First-principles data

According to r²SCAN+rVV10, orthorhombic Ba2MgAsP (No. 36) has a C44 of 20.8 GPa, a C55 of 32.7 GPa and a C66 of 30.4 GPa.
At the r²SCAN+rVV10 level, MnGeON (P4/nmm) shows a C11 of 176 GPa, a C12 of 134 GPa, a C13 of 12.1 GPa, a C33 of 36.2 GPa, a C44 of 8.7 GPa and a C66 of 131 GPa.
According to r2SCAN, orthorhombic TaIrB3 (No. 63) has a C44 of 152 GPa, a C55 of 155 GPa and a C66 of 160 GPa.
According to r²SCAN+U, tetragonal CuMg6CoO8 (No. 123) has a C11 of 298 GPa, a C12 of 110 GPa, a C13 of 111 GPa, a C33 of 312 GPa, a C44 of 134 GPa and a C66 of 131 GPa.